Simulation summary

[hybrid DFT (HSE06)] α-GeSe: calculated E_gap = 1.12 eV [experimental value: band gap = 1.1 eV (orthorhombic distorted rocksalt)]